First-principles data

1. InGa5Al4P6Sb4 in C2: r²SCAN (remark: doubtful) CBM effective mass 0.22 mₑ
2. Mg2MnSe3 in Imm2: r²SCAN (remark: not the ground state; doubtful) CBM effective mass 0.19 mₑ
3. TiSnPtSe6 in P312: r²SCAN (remark: doubtful) CBM effective mass 1.13 mₑ
4. TeAsCl in P6_3mc, isolated sheet, 2L: r²SCAN+rVV10 CBM effective mass 0.20 mₑ
5. BaCaCdPAs in Cmc21: PBEsol CBM effective mass 0.33 mₑ
6. Sb2SSe2 in R3m, sheet, 2 layers: r²SCAN+D3(BJ) CBM effective mass 0.14 mₑ
7. InAlGaP2As in C2: PBEsol CBM effective mass 0.10 mₑ
8. ordered LiBr0.5I0.5 in I-42d: LDA CBM effective mass 0.36 mₑ
9. CsCdTlCl6 in P312: HISS CBM effective mass 1.07 mₑ
10. InSO3H in P-1: LMBJ CBM effective mass 0.91 mₑ
11. Ca3MgF8 in Pm-3m: r²SCAN CBM effective mass 0.63 mₑ
12. Cs3KH4S2Se2 in P1: PBEsol+SOC CBM effective mass 0.36 mₑ
13. HfZrS2Se2 in Pm, isolated sheet, thickness 1 layer: r²SCAN+D3(BJ) (remark: doubtful) CBM effective mass 0.47 mₑ
14. RbK2TiCl6 in R-3: r²SCAN (remark: doubtful) CBM effective mass 6.12 mₑ
15. Zn5S2SeTe2 in I-4m2: HISS CBM effective mass 0.17 mₑ
16. silver tricyanomethanide (AgC4N3) in Ima2, isolated sheet, thickness 1 layer: r²SCAN+D4 CBM effective mass 2.92 mₑ